Simulation summary

niobia (space group Pbam) by BLYP (remark: doubtful) → m_e* 1.01 m_0; vs measured: Nb2O5 (α): electron mass 4 m_e (oxygen-deficient, n-type, Seebeck effect)
Sc2AsPO6 (space group R3m) by LDA → m_e* 1.52 m_0